Calculated properties

We ran DFT (PBEsol) on Ba3CaSe4 (P4/mmm) and found that its volume is 33.0 Å³/atom.
When NiCo2Al3 (P4/mmm) is calculated with WC, the density of states within about 0.2 eV of the Fermi level is 0.580 states/eV per atom.